- CoAl12(001) surface in Im-3, #204, 11.1-Å-thick slab: DFT-PBEsol (remark: doubtful: the k-mesh, or the interpolation on it, may be too coarse) average DOS within approximately ±0.2 eV of the Fermi level 0.396 states/eV per atom